Calculated properties

We ran r2SCAN meta-GGA on the (100) surface of Y$_{2}$Pt$_{2}$Sn (space group P4/mbm) (t$_{film}$ = 3.8 Å) and found that its surface energy is 1.4 J/m². We ran HSEsol on the (100) surface of MgLaRhGe$_{2}$ (space group I$\bar{4}$m2) (t$_{film}$ = 8.3 Å) and found that its calculated band gap is 0.0 eV. We ran PBEsol+SOC on the (10$\bar{1}$0) surface of Fe$_{7}$GaAl$_{4}$ (space group P$\bar{3}$m1) (t$_{film}$ = 3.5 Å) and found that its magnetic moment is 1.3 μB per atom. We ran DFT (PBEsol) on the (100) surface of Yb$_{3}$Co (space group Pnma) (t$_{film}$ = 3.6 Å) and found that its density of states within about 0.2 eV of the Fermi level is 9.975 states/eV per atom, its spin polarisation near the Fermi level is -49.44 % and its largest spin moment on one atom is 0.473 μB. We ran DFT (PBEsol) on HfNiSi (space group R$\bar{3}$m) and found that its formation energy is -0.6 eV per atom. We ran r2SCAN meta-GGA on the Ga$_{B}$ defect (site 3 of 4) in FeCo$_{2}$NiB$_{4}$ (space group Pm) (site fraction 1/16) and found that its substitution energy is 2.8 eV. We ran vdW-DF3-opt1 on the (100) surface of Nb$_{6}$VPt (space group I4/mmm) (t$_{film}$ = 11.4 Å) (remark: doubtful: it includes the strain energy of another functional's geometry) and found that its surface energy is 2.4 J/m². We ran DFT (PBEsol) on tetragonal Cu3TmBa2O6 (space group P4/mmm) and found that its density of states within about 0.4 eV of the Fermi level is 0.805 states/eV per atom, its spin polarisation near the Fermi level is -51.82 % and its largest spin moment on one atom is 1.745 μB. When BaIrRhP$_{2}$ (space group I$\bar{4}$m2) is calculated with MACE-MPA-0 (machine-learned potential), the elastic constant C44 is 32.30 GPa, the Poisson's ratio (Hill average) is 0.257, the longitudinal speed of sound in a polycrystal is 3.992 km/s, the transverse speed of sound in a polycrystal is 2.284 km/s and the elastic Debye temperature is 276.0 K. We ran PBEsol+DMFT on FeSn$_{4}$ (space group P4/mcc) and found that its largest lasting moment of a d shell in the paramagnet is 0.463 μB, its largest instantaneous moment of a d shell is 1.767 μB and its mass enhancement of the quasiparticles is 1.467. When V$_{2}$Co$_{3}$ (space group P2$_{1}$/m) is calculated with HSE06 hybrid DFT, the density of states within about 0.4 eV of the Fermi level is 0.516 states/eV per atom. We ran DFT-LDA on yttrium oxide (Y$_{2}$O$_{3}$) (space group R$\bar{3}$c) (remark: doubtful: it includes the strain energy of another functional's geometry) and found that its formation energy is -3.9 eV per atom. When Y2O3 (Ia-3) is measured, the formation enthalpy is -1905.3 kJ/mol (298 K). When the (001) surface of diyttrium carbide (Y$_{2}$C) (space group Fd$\bar{3}$m) (t$_{film}$ = 12.8 Å) is calculated with HSE06 hybrid DFT, the calculated band gap is 0.0 eV. In the lab, bulk Y2C (R-3m) shows a band gap of 0 eV (metallic, no gap). We ran N12-SX on the (110) surface of HgZnSeTe (space group Pmn2$_{1}$) (t$_{film}$ = 7.7 Å) (remark: doubtful: this k-mesh is coarse for a metal) and found that its electron affinity is 3.7 eV. We ran MACE-MPA-0 (machine-learned potential) on the V$_{Se}^{×}$ defect (3-fold site) in Ti$_{4}$MnSe$_{8}$ (space group I$\bar{4}$m2) (26-atom cell, μ$_{i}$ = μ$_{i}$(pure element)) and found that its formation energy is 1.9 eV. When the V$_{Fr}^{×}$ defect in Fr$_{2}$NbSeBr$_{5}$ (space group I4mm) (calculated in a cell of 36 atoms) is calculated with DFT (PBEsol), the calculated widest gap near the Fermi level is 1.243 eV and the calculated gap between filled and empty levels is 0.000 eV. We ran BEEF-vdW on a neutral C vacancy in Y5C (space group R-3m) (24-atom cell, Y-rich) (remark: doubtful: it includes the strain energy of another functional's geometry) and found that its formation energy is 0.4 eV. When the (100) surface of Sr4Sb2O (space group I4mm) (4.9 Å film) is calculated with r2SCAN meta-GGA, the mean distance to the nearest neighbour is 2.767 Å, the distance between the film's outermost nuclei is 4.595 Å and the shortest distance between two atoms is 2.385 Å. We ran DFT-LDA on LaPdSi (space group P6$_{3}$/mmc) (remark: doubtful: it includes the strain energy of another functional's geometry) and found that its formation energy is -0.9 eV per atom. We ran r2SCAN meta-GGA on AgAuS$_{2}$ (space group C2/m) and found that its lattice constant a is 7.865 Å, its lattice constant b is 3.525 Å, its lattice constant c is 6.556 Å, its density is 7.273 g/cm³, its mean distance to the nearest neighbour is 2.389 Å and its β of the conventional cell is 112.0 °. We ran HSE06 hybrid DFT on TlHBr$_{2}$ (space group I4/mcm) and found that its calculated smallest direct gap is 3.438 eV and its hole mass (harmonic mean over directions) is 0.606 m_e. We ran DFT (PBEsol) on the Te$_{B}$ defect in Ta$_{3}$B$_{2}$ (space group P4/mbm) (site fraction 1/12) and found that its substitution energy is 4.8 eV. We ran HSE06 hybrid DFT on the Zr$_{Hf}$ defect in Hf$_{2}$Ge (space group I4/mcm) (site fraction 1/16) and found that its density of states within about 0.4 eV of the Fermi level is 0.298 states/eV per atom. When the (110) surface of MnCoO4 (space group Imma) (8.0 Å film) is calculated with r2SCAN+rVV10 (remark: doubtful: the run may have ended in a false, metastable or unconverged electronic or spin state), the ionization energy is 6.7 eV.